At the GGA-PBEsol level, Hf2 In1 N1 in R3̄m, no. 166 shows a calculated band-gap energy of 0.00 eV. At the HSE level, Au1 Cu2 In1 in I4̄m2, no. 119 shows a calculated band-gap energy of 0.00 eV. According to GGA-PBEsol, ordered ZnS₀.₂₅Se₀.₅Te₀.₂₅ in Pmm2, no. 25 (applied [100]–[010] shear of +1.2%) has a calculated band-gap energy of 1.01 eV. At the PBEsol+DMFT level, HfZr2VN4 in P2/m shows a calculated band-gap energy of 0.00 eV. According to HSE, Au2 Ca1 Ga2 Sc1 in P3̄m1, no. 164 (under 4 GPa pressure) has a calculated band-gap energy of 0.00 eV. According to r²SCAN, L11-ordered AuCu has a calculated band-gap energy of 0.00 eV. According to GGA-PBEsol, Co4 Ni1 in Immm, no. 71 has a calculated band-gap energy of 0.00 eV. According to HSE, KGaGe in P63/mmc (on the lattice of KGaSi) has a calculated band-gap energy of 0.63 eV. According to HSE, Ir1 Na1 S2 in P3̄m1, no. 164 has a calculated band-gap energy of 2.23 eV. At the r²SCAN level, Ir1 Sn2 in I4/mcm, no. 140 (lattice parameters set to CoSn₂ values) shows a calculated band-gap energy of 0.00 eV. Measurements on unstrained Ir1 Sn2 (Fm-3m) find a band gap of 0 eV (a metal, no gap). At the BLYP level, Ru1 Te1 Ti1 in F4̄3m, no. 216 shows a calculated band-gap energy of 0.77 eV. According to HSE, Ir1 N2 in P2₁/c, no. 14 (ε_biax = +1.2% in the (010) plane) has a calculated band-gap energy of 1.07 eV. At the r²SCAN level, B1 Co1 Zn1 in P4/nmm, no. 129 shows a calculated band-gap energy of 0.00 eV. According to r²SCAN, Al3 Hf2 Ir3 Mg3 Ti1 in Imm2, no. 44 (ε_biax = +1.5% in the (001) plane) has a calculated band-gap energy of 1.17 eV. At the r²SCAN+D4 level, Au1 Na3 S2 in R3̄c, no. 167 shows a calculated band-gap energy of 2.88 eV. At the DD-RSH-CAM level, S5 Te1 Zn6 in Cm, no. 8 shows a calculated band-gap energy of 2.24 eV. At the DFT-LDA level, Ag1 Al1 Mo2 Ru4 in R3̄m, no. 166 shows a calculated band-gap energy of 0.00 eV. At the DD-PBE0 level, As1 Ba2 O6 Sb1 in Fm3̄m, no. 225 shows a calculated band-gap energy of 1.51 eV. At the HSE level, Al5P2As2Sb in R3m shows a calculated band-gap energy of 0.94 eV. According to DD-r²SCANH, Hf1 O6 Ti1 Zr1 in P3m1, no. 156 has a calculated band-gap energy of 4.53 eV. According to HSE, Co1 O2 Se2 Sr2 Zn1 in P3m1, no. 156 (uniaxially strained by -1% along [112̄0]) (remark: not the ground state) has a calculated band-gap energy of 2.61 eV. According to BEEF-vdW, Al1 Cd3 Pt4 in I4/mmm, no. 139 has a calculated band-gap energy of 0.00 eV. At the HSE level, ordered Mg₀.₂₅Zn₀.₂₅Cd₀.₅Te₀.₇₅Se₀.₂₅ in Cm, no. 8 shows a calculated band-gap energy of 1.63 eV. According to r²SCAN, Ba2 Ga1 Sn1 in Amm2, no. 38 has a calculated band-gap energy of 0.00 eV.